{"formula": "one HF molecule on suspended graphene with a pore of one removed hexagon (six atoms)", "xc": "RPBE-D3(0) on r2SCAN+rVV10 geometries", "remark": "r2SCAN+rVV10 missed its lab check on the few such cases measured; the molecule can also react with the sheet", "physisorption energy E_phys (negative if exothermic) [eV]": -0.230}
{"formula": "monoclinic HfO2", "sg": "P21/c", "case": "In on Hf's site next to Si on Hf's site, charge 0, spin 1/2, about C1 symmetry, nucleus: Hf with 7 O at 2.05 to 2.23 Å, 3.1 Å from the atom with the most spin", "xc": "DD-PBE0 on HSE06 geometries", "remark": "a lower, rearranged state exists", "integrated spin magnetization in the atom's Voronoi volume [electrons]": -0.004}
{"formula": "H interstitial near the Si(001) interface with HfO2", "case": "0.2 Å into the Si from interface 1, the upper (001) face of Si against HfO2, bonded to 1 O at charge +1, bonded to 2 Hf at charge -1", "xc": "DFT (r2SCAN)", "remark": "one site in one model; its rebonding leaves an atom further out short of a bond; its depth differs with its charge; the same calculation in HSE06 missed its lab check", "effective Hubbard correlation energy U of the defect at charge 0 [eV]": -2.24}
{"formula": "bare, unpassivated (10-10) GaN", "case": "C atom (bonded to H, O and 2 C) of intact adsorbed iPrOH, adsorbed at a surface density of 1.01 × 10¹⁴ per cm²", "xc": "r2SCAN ΔSCF on r2SCAN+rVV10 geometries", "remark": "its lab check passed, but had no case like this; at best metastable, as a reacted form is lower", "C 1s core-level binding energy (CLBE, from the surface's pre-adsorption vacuum level, aligned to one measured peak) [eV]": 291.75}
{"formula": "hydroxylated monoclinic ZrO2(-111), with 4.5 bridging OH per nm²", "case": "C atom (bonded to 2 H, C and Al; C-C 1.53 Å, C-Al 2.01 Å) of intact adsorbed AlEt3, coverage 0.75 per nm²", "xc": "r2SCAN on r2SCAN+rVV10 geometries", "remark": "a bond of the surface opens", "initial-state Bader charge of C (no core hole) [e]": -0.60, "QTAIM charge of C in the presence of the core hole, including the hole's charge [e]": -1.30, "Bader electron gain ΔN of the adsorbate in response to core ionization (overestimates the transferred charge)": 0.14}
{"formula": "inward diffusion of F at the Al/Rh-terminated RhAl(110) surface", "case": "the most weakly bound atom of an adsorbed layer of 10.6 F atoms/nm² (8 per cell), with the others left on the surface, from its most stable site on the surface to that 2.15 to 4.3 Å deep", "xc": "rev-vdW-DF2", "remark": "not checked against measurements; the layer reconstructs the surface, and other reconstructions may be lower; metastable, as a structure with another adatom moved lies lower", "overall classical barrier height (ZPE excluded) [eV]": 4.31, "change in the energy barrier on including zero-point energy [eV]": 0.01, "pre-exponential factor at 300 °C [s⁻¹]": 1.7e+12}
{"formula": "solid Dy(C5Me5)2(C5HMe4) (C5HMe4 has SMILES Cc1c(C)c(C)[cH-]c1C)", "case": "molecular solid, space group: P-1, formula units per primitive cell: 4", "xc": "rev-vdW-DF2", "mean Dy–C bond distance [Å]": 2.647, "shortest intermolecular carbon–hydrogen contact distance [Å]": 2.49, "shortest intermolecular H···H distance [Å]": 2.09, "shortest intermolecular C···C distance [Å]": 3.37}
{"formula": "bond scission of adsorbed NHN that gives NH* and N* on platinum (111)", "xc": "harmonic transition-state theory on r2SCAN+rVV10//rev-vdW-DF2", "remark": "the same calculation in rev-vdW-DF2 missed its lab check on barriers", "base-10 logarithm of the forward reaction rate constant in s⁻¹ at 200 °C": -5.6, "base-10 logarithm of the forward reaction rate constant in s⁻¹ at 300 °C": -2.4, "base-10 logarithm of the forward reaction rate constant in s⁻¹ at 400 °C": -0.1, "common logarithm of the rate constant of the back reaction in s⁻¹ per site, at 300 °C and unit coverages": -10.5}